DFT results

Crystal	Space group	Method	Density [g/cm³]	Mean distance to the nearest neighbour [Å]	Lattice constant a [Å]	Lattice constant c [Å]	Mean distance from the Cu site to its first shell of neighbours [Å]
Cu6PbO5	I4mm	PBE	7.316	2.048	6.823	6.519	2.238